Calculated properties

amorphous SiOₓ with x = 1.5 (modelled as Si44O66), one Ar atom, at one cell's bottleneck, in a ring of 7 Si and 5 O atoms, centred 1.96 Å from the nearest atom of the undisturbed glass, closest contact Ar to O 2.54 Å | transition-state theory on r2SCAN+rVV10 (remark: not checked against measurements; the glass is a bond-switching model; uncertain by an order of magnitude or more; a real film may be far more permeable) | log10 of the permeability in mol/(m s Pa) (that cell's, dilute gas, 25 °C): -41.9 | log10 of the permeability in mol/(m s Pa) (that cell's, dilute gas, 200 °C): -31.7 | log10 of the permeability in mol/(m s Pa) (that cell's, dilute gas, 400 °C): -26.5 | log10 of the permeability in mol/(m s Pa) (that cell's, dilute gas, 900 °C): -21.2
AlAs (space group F-43m), As knock-on, bonded to 4 Al, 144-atom cell at 0 K, kicked about 3° off [111], 68° from pointing at a bonded neighbour, on a line that passes 2.1 Å from the Al atom 4.2 Å ahead, one trajectory after a recoil of 14.3 eV | r2SCAN molecular dynamics | kinetic energy of the struck atom (at 675.8 fs): 0.06 eV | kinetic energy of the struck atom (at 1011.81 fs): 0.04 eV
H-terminated Si0.5Ge0.5(100)-(2×1) (one H per dimer atom), band of the Si-H stretch of SiH bonded to Ge and two Si (mixed with the Si-H stretch of SiH bonded to two Ge and Si; Si-H stretch of SiH bonded to three Ge; one mode per cell), 1.2 nm² cell | DFT (PBEsol) (remark: not checked against measurements; one random arrangement of the alloy) | infrared intensity (per cell, field normal to the surface): 3.3 km/mol
cassiterite (SnO2), Cd at the Sn position, charge +1, spin 3/2, about C1 symmetry, nucleus: Sn with 6 O at 1.99 to 2.12 Å, 2.12 Å from the atom with the most spin | HSE06 hybrid DFT | net spin on the atom (in its Voronoi cell): -0.006 electrons | net s spin on the atom (in its PAW sphere): -0.003 electrons | net p spin on the atom (in its PAW sphere): -0.007 electrons | net d spin on the atom (in its PAW sphere): -0.003 electrons | net f spin on the atom (in its PAW sphere): 0.001 electrons
thermal ALD of Ni on Ni(111) from NiCp2, then CH3OH, doses: 10 Pa for 2 s then 100 Pa for 10 s, with 5 s purges | a mean-field microkinetic model on RPBE//rev-vdW-DF2 (worse than guessing on published processes) (remark: this model missed its lab check; the model has no sink for the precursor's carbon, so any that stays limits growth; no growth of Ni; that may be false, as this functional puts deposition too far uphill) | net Ni growth per cycle (100 °C): 0.00 atoms/nm² | net Ni growth per cycle (200 °C): 0.00 atoms/nm² | net Ni growth per cycle (300 °C): 0.00 atoms/nm² | net Ni growth per cycle (400 °C): 0.00 atoms/nm²
elementary step RuF5* → RuF4* + F* on RuSi(110) (CsCl structure, Ru/Si termination) precovered with 4.1 I nm⁻², 0.97 nm² cell | optB88-vdW//rev-vdW-DF2 (remark: the same calculation in rev-vdW-DF2 missed its lab check on clean surfaces' barriers; the surface itself rearranges; an adsorbed state may be short-lived; it may split as it lands; the layer rearranges into a higher form than its reference, and a lower one may exist; no saddle, as the path falls straight to the products; the top lies below the separated reactants or products) | energy of the proposed path's top above the adsorbed reactant: -0.03 eV
α-cristobalite SiO2(101) surface with 4.9 single silanol groups per nm², gain peak (mostly the antisymmetric C-H stretch of CH2 bonded to two C; the lower in wavenumber of 2 such) in the infrared difference spectrum (after less before, reacting groups only, field normal to the surface, 20 cm-1 line width) of the step O-H* + Ir(MeCp)(chd) → O-Ir(chd)* + MeCpH (chd = 1,3-cyclohexadiene), 1.6 nm² cell | r2SCAN+rVV10 (remark: such values missed their lab check in r2SCAN+rVV10; the product may have lower forms) | harmonic wavenumber: 3062 cm-1
the reaction HCOOH* → HCOO* + H* on Ru(10-15) precovered with 1.8 (EtCp) per nm², 1.69 nm² cell | optB88-vdW//rev-vdW-DF2 (remark: the same calculation in rev-vdW-DF2 missed its lab check on clean surfaces' barriers; an adsorbed state may be short-lived) | activation barrier from the adsorbed reactant: 0.42 eV
B1 PbS, Zr at the Pb position | DD-RSH-CAM | distance from the Zr atom to its nearest neighbour, S (charge +2): 2.58 Å | displacement of the Zr atom from the lattice site (charge +2): 0.00 Å
one Si atom on suspended monolayer hexagonal BN with a single B vacancy, its 3 rim atoms substituted with O | rev-vdW-DF2 on r2SCAN+rVV10 geometries (remark: barely checked against measurements) | binding energy (at its deepest site, against the free atom, positive if bound): 0.99 eV | energy relative to an adatom on the pristine sheet (at its deepest site): -0.22 eV
ZrSSe (S-Zr-Se from the bottom) on ZrSe2 bilayer with the ZrSe2 layer on AbC and the ZrSSe layer on BcA sites, sites lettered from the bottom, anions in capitals, strained to a common lattice | HSE06-D3(BJ) on r2SCAN+rVV10 geometries (remark: not checked against measurements) | electrostatic potential step (vacuum above minus below): -106.8 mV
amorphous ZrF4 model, reaction Zr* + 4 F* + 2 NH3(g) → Zr vacancy + ZrF4(NH3)2(g) at a top Zr atom (originally bonded to 6 F), 1.39 nm² cell | ωB97M-V//r2SCAN+rVV10 (remark: not checked against measurements; one site of one small amorphous model) | overall reaction energy per atom removed: 1.07 eV
gas-phase proton-transfer reaction TiHI3 + H2 → TiH2I2 + HI | CCSD(T)//ωB97X-D3(BJ) (remark: the same calculation in ωB97M-V missed its lab check on transition metals' reaction enthalpies) | reaction enthalpy at 298 K: 191.0 kJ/mol
extra Pt atom in fluorosilicate glass (SiOF) with 7% F, charge 0, mean over cells' lowest sites | r2SCAN meta-GGA (remark: this method missed its lab check; the glass is a bond-switching model) | distance from Pt to its nearest atom: 1.96 Å
rhombohedral LaAlO3 (space group R-3c), interstitial As, in the growth that favours it most, with chemical potentials relative to the elements of 0 eV for As | r2SCAN with HSE06 band edges (remark: a lower state may be missing; the guest may have taken a host atom's site; not converged with the cell's size; not checked against measurements) | formation energy with Fermi level at valence band top (charge -3): 22.51 eV
monoclinic ZrO2 (space group P2_1/c), Sc-vacancy pair (Sc_Zr–V_O), charge +1, on the O site with 3 Zr at 2.05 to 2.16 Å | r2SCAN meta-GGA (remark: such values missed their lab check, which had only other elements) | initial-state Zr 3d binding-energy shift from the perfect crystal (one atom 2.8 Å from the defect's centre): 0.17 eV | initial-state Zr 3d binding-energy shift from the perfect crystal (one atom 3.3 Å from the defect's centre): 0.30 eV | initial-state Zr 3d binding-energy shift from the perfect crystal (one atom 3.8 Å from the defect's centre): 0.29 eV | initial-state Zr 3d binding-energy shift from the perfect crystal (one atom 4.4 Å from the defect's centre): 0.02 eV | initial-state Zr 3d binding-energy shift from the perfect crystal (one atom 5.3 Å from the defect's centre): 0.41 eV
amorphous InGaZnO4 of low density (4.75 g/cm³), O atom (bonded to 2 In and 2 Ga; 3.13 Å from the defect) at an O vacancy holding one H (charge -1; as H on metal; the missing O was bonded to 3 In; nearest metals In at 1.7 Å, In at 1.7 Å, In at 2.2 Å, Zn at 3.1 Å and Zn at 3.3 Å) | r2SCAN meta-GGA (remark: such values missed their lab check; a learned potential made the glass; it may ionize in a larger cell; metals trap two of the electrons, and in HSE06 such forms are almost never as stable as charge +1) | quadrupole coupling C_Q of ¹⁷O: 2.04 MHz | field-gradient asymmetry η: 0.69
initially bare Rh(111), after adsorbing 1.3 Br per nm², 0.75 nm² cell | r2SCAN+rVV10 (remark: its electronic state is in doubt; r2SCAN+rVV10's magnetism here may be an artefact) | number of broken back bonds in the cell: 0
amorphous indium gallium zinc oxide with an atomic ratio of In:Ga:Zn = 2:1:1, O atom (bonded to 1 In and 3 Zn; 2.50 Å from the defect) at an O vacancy holding one H (charge -1; as H on metal; the missing O was bonded to 1 In, 1 Ga and 1 Zn; nearest metals Zn at 1.5 Å, Ga at 1.8 Å, In at 2.0 Å, Ga at 2.7 Å and Zn at 3.5 Å) | LAK on r2SCAN geometries (remark: such values missed their lab check; a learned potential made the glass; the structure isn't a minimum in HSE06; it may ionize in a larger cell; metals trap two of the electrons, and in HSE06 such forms are almost never as stable as charge +1) | quadrupole coupling C_Q of ¹⁷O: -2.40 MHz
amorphous In-Ga-O with In:Ga = 2:1, O atom (bonded to 2 In and 1 Ga; 2.74 Å from the defect) at an O vacancy holding two H (charge 0; as two H on metals; the missing O was bonded to 2 In and 2 Ga; nearest metals In at 1.9 Å, Ga at 2.1 Å, In at 2.1 Å, Ga at 2.9 Å and Ga at 3.4 Å) | r2SCAN meta-GGA (remark: not checked against measurements; a learned potential made the glass; includes a lasting rearrangement of the glass; with the core hole its sign may differ) | initial-state O 1s binding-energy shift (relative to its element's mean in the defect-free film): -0.29 eV | initial-state O 1s binding-energy shift (relative to the same atom without the defect): -0.10 eV
interstitial O near the interface of amorphous HfO2 on amorphous In3GaZn2O8, 0.8 Å into the amorphous HfO2 from interface 2, bonded to 3 Hf + 1 Zn at charge 0, bonded to 3 Hf + 1 Zn at charge -2 | HISS (remark: one site in one model; the same calculation in HSE06 missed its lab check) | transition level above valence band of amorphous In3GaZn2O8 (0/-2): 2.43 eV
magnesium and silicon co-doped Al0.67Sc0.33N, rocksalt phase, at 8.33% and 8.33% of the cation sites, respectively, stress-free, one quasi-random Al24Sc16Si4Mg4N48 cell | r2SCAN+rVV10 | effective coordination number of Si: 5.6 | mean bond length of Si: 1.967 Å | effective coordination number of N: 5.6 | mean bond length of N: 2.086 Å
TiSi2 (space group Cmcm), cobalt impurity atoms dissolved, rich limits set by the pure elements or spontaneous vacancies, ignoring other compounds | r2SCAN meta-GGA (remark: not checked against measurements) | equilibrium activation energy of diffusion as an interstitial, from its most stable site (Ti-rich): 4.24 eV | equilibrium activation energy of diffusion as an interstitial, from its most stable site (Si-rich): 3.84 eV
Nb4N3 (space group I4/mmm), vacancy-mediated migration of Pt, on Nb's site, paired with a vacancy of Nb | optB86b-vdW on r2SCAN geometries (remark: the same calculation in r2SCAN missed its lab check) | activation energy of diffusion at a fixed vacancy concentration: 2.91 eV
amorphous In-Zn-O with In:Zn = 1:3, Zn atom (bonded to 4 O; 2.44 Å from the defect) at interstitial H (charge -1; as H on metal; nearest metals Zn at 1.7 Å, Zn at 1.8 Å, Zn at 2.4 Å, Zn at 3.0 Å and Zn at 3.3 Å) | HSE06 on r2SCAN geometries (remark: such values missed their lab check; a learned potential made the glass; it may ionize in a larger cell; usually not the lowest form at this charge) | quadrupole coupling C_Q of ⁶⁷Zn: 16.5 MHz
bond-breaking step MoO2I2* → MoO2I* + I* on hydrogen-precovered molybdenum (321), 10.8 H nm⁻², 1.11 nm² cell | optB88-vdW//rev-vdW-DF2 (remark: the same calculation in rev-vdW-DF2 missed its lab check on clean surfaces' barriers; the layer rearranges into a higher form than its reference, and a lower one may exist; it may split as it lands) | activation barrier from the adsorbed reactant: 0.15 eV
GaN(10-10) surface with every topmost Ga capped by one NH2 and every topmost N by one H, reacted HCl (split into Cl (with no bond to the surface) and H (on N)), coverage 1.01 per nm² | r2SCAN on r2SCAN+rVV10 geometries (remark: other products may be lower) | shift of the vacuum level by the adsorbate (relative to the adsorbate-free surface): 0.82 eV
amorphous In-Ga-Zn oxide (In:Ga:Zn = 1:3:2), In atom (with a share of the trapped electrons; neighbours O at 2.07, 2.19 and 2.20 Å; nearest metal Ga at 2.54 Å; 2.72 Å from the defect) at interstitial H (charge -1; as a hydroxyl; nearest metals Ga at 2.4 Å, Ga at 2.7 Å, Ga at 2.7 Å, In at 2.7 Å and In at 2.8 Å) | r2SCAN meta-GGA (remark: a learned potential made the glass; metals trap two of the electrons, and in HSE06 such forms are almost never as stable as charge +1) | gain of s electrons in the atom's sphere (relative to the same atom without the defect): 0.14
aqueous HCl-assisted H2O2 oxidation of the Ge-H bond of Ge(SiH3)3-H, a cluster model for SiGe, 3 further explicit waters, etchant at 1 mol/L, its parts already together, one-step oxidation | ωB97M-V/SMD//B3LYP-D4 (remark: this method missed its lab check) | Gibbs energy of the reactant complex relative to the separated reactants (25 °C): 29.6 kJ/mol | Gibbs energy of the transition state relative to the separated reactants (Ge-O forms, H-O forms, Ge-H breaks, O-O breaks and H transfer, 25 °C): 125.2 kJ/mol | Gibbs energy of the product complex relative to the separated reactants (25 °C): -365.8 kJ/mol
the aqueous equilibrium [Cd(SO4)(H2O)5] + SO4²⁻ ⇌ [Cd(SO4)2(H2O)4]²⁻ + H2O, ligand, in any protonation state: sulfate | r2SCAN-D4/SMD//B3LYP-D4 with 12 explicit outer waters (remark: the same calculation in ωB97M-V/SMD missed its lab check; the method's mean absolute error on like measurements is 2.9 log units) | log10 of the binding constant at 25 °C: -1.4
zinc blende SiC, Si self-interstitial, net spin 1 μB at charge +3 and 2 μB at charge +2 | r2SCAN meta-GGA (remark: the spin is unsure; depends on the cell's size; such values missed their lab check) | emission width at 0 K (electron capture at charge +3): 0.25 eV | emission width at 0 K (hole capture at charge +2): 0.27 eV
BSG oxide with a 4:15 B-to-Si atomic ratio (simulation cell Si30B8O72), one triplet O2 molecule, at one cell's lowest site, centred 3.38 Å from the nearest atom of the undisturbed glass, closest contact O to O 3.15 Å, at rest | r2SCAN+rVV10 (remark: the glass is a bond-switching model; the search can miss sites where the gas takes an electron or reacts) | harmonic wavenumber of the guest with the glass held still (highest mode): 1630 cm-1 | harmonic wavenumber of the guest with the glass held still (2nd highest mode): 60 cm-1 | harmonic wavenumber of the guest with the glass held still (3rd highest mode): 50 cm-1 | harmonic wavenumber of the guest with the glass held still (4th highest mode): 40 cm-1 | harmonic wavenumber of the guest with the glass held still (5th highest mode): 30 cm-1